| Crystal | System | Functional | Remark | out-of-plane potential step at electron sheet concentration ns = 3×10¹³ cm⁻² [mV] |
|---|---|---|---|---|
| AbbA BccB-stacked parallel InSe bilayer | sites lettered from the bottom, anions in capitals, doped by two symmetric gates, carriers at 300 K, atoms held fixed, steps are vacuum above minus below, each extrapolated to the plane midway between the outermost atoms | r2SCAN+rVV10 | this method missed its lab check | -9.6 |
| 1L-WS2 on 1L-MoS2 (R-type, AbA CaC) | sites lettered from the bottom, anions in capitals, strained to a common lattice, doped by two symmetric gates, carriers at 300 K, atoms held fixed, steps are vacuum above minus below, each extrapolated to the plane midway between the outermost atoms | LDA | the same calculation in r2SCAN+rVV10 missed its lab check | 169.9 |
| 3-layer stack of H-MoTe2 in AbA BcB AbA stacking | sites lettered from the bottom, anions in capitals, doped by two symmetric gates, carriers at 300 K, atoms held fixed, steps are vacuum above minus below, each extrapolated to the plane midway between the outermost atoms | rev-vdW-DF2 | the same calculation in r2SCAN+rVV10 missed its lab check | 0.0 |
| an antiparallel bilayer of HfSe2 in AbC AcB stacking | sites lettered from the bottom, anions in capitals, doped by two symmetric gates, carriers at 300 K, atoms held fixed, steps are vacuum above minus below, each extrapolated to the plane midway between the outermost atoms | r2SCAN+rVV10 | this method missed its lab check | 12.5 |
| an antiparallel bilayer of SnS2 in AbC AcB stacking | sites lettered from the bottom, anions in capitals, doped by two symmetric gates, carriers at 300 K, atoms held fixed, steps are vacuum above minus below, each extrapolated to the plane midway between the outermost atoms | r2SCAN+rVV10 | this method missed its lab check | -21.9 |
| MoSSe/MoSSe bilayer (AbA BcB, bottom layer S-Mo-Se, top layer Se-Mo-S, both read upward) | sites lettered from the bottom, anions in capitals, doped by two symmetric gates, carriers at 300 K, atoms held fixed, steps are vacuum above minus below, each extrapolated to the plane midway between the outermost atoms | rev-vdW-DF2 with spin-orbit coupling | the same calculation in r2SCAN+rVV10 missed its lab check | -17.7 |
| a 4-layer stack of WSe2 in AbA BcB CaC AbA stacking | sites lettered from the bottom, anions in capitals, doped by two symmetric gates, carriers at 300 K, atoms held fixed, steps are vacuum above minus below, each extrapolated to the plane midway between the outermost atoms | LDA | the same calculation in r2SCAN+rVV10 missed its lab check | -60.8 |
| MoSe2 (4 layers, stacked AbA BcB CaC AbA) | sites lettered from the bottom, anions in capitals, doped by two symmetric gates, carriers at 300 K, atoms held fixed, steps are vacuum above minus below, each extrapolated to the plane midway between the outermost atoms | rev-vdW-DF2 with spin-orbit coupling | the same calculation in r2SCAN+rVV10 missed its lab check | -42.0 |
| a parallel bilayer of GaSe in AbbA BccB stacking | sites lettered from the bottom, anions in capitals, doped by two symmetric gates, carriers at 300 K, atoms held fixed, steps are vacuum above minus below, each extrapolated to the plane midway between the outermost atoms | r2SCAN+rVV10 | this method missed its lab check | 0.4 |
| H-stacked MoSe2-on-WSe2 bilayer in AbA BaB registry | sites lettered from the bottom, anions in capitals, strained to a common lattice, doped by two symmetric gates, carriers at 300 K, atoms held fixed, steps are vacuum above minus below, each extrapolated to the plane midway between the outermost atoms | LDA | the same calculation in r2SCAN+rVV10 missed its lab check | -105.2 |
| antiparallel bilayer PtS2 with AbC AcB stacking | sites lettered from the bottom, anions in capitals, doped by two symmetric gates, carriers at 300 K, atoms held fixed, steps are vacuum above minus below, each extrapolated to the plane midway between the outermost atoms | LDA | the same calculation in r2SCAN+rVV10 missed its lab check | 111.0 |
| antiparallel bilayer SnSe2 with AbC AcB stacking | sites lettered from the bottom, anions in capitals, doped by two symmetric gates, carriers at 300 K, atoms held fixed, steps are vacuum above minus below, each extrapolated to the plane midway between the outermost atoms | r2SCAN+rVV10 | this method missed its lab check | -19.6 |